Computed values

Crystal & Case & Method & Remark & Mean Bader charge of H2O bound to 1 cation (at the polarization's positive face) [e] \\
\hline
unsupported 5-cation-layer (111) slab cleaved from ferroelectric o-Hf$_{0.5}$Zr$_{0.5}$O$_2$ (Pca21) & P$_s$ along c, interleaved Hf and Zr atomic layers, double-sided H$_2$O adsorption, 6 per side per 45 Å² cell & r2SCAN+rVV10 & not checked against measurements & -0.02 \\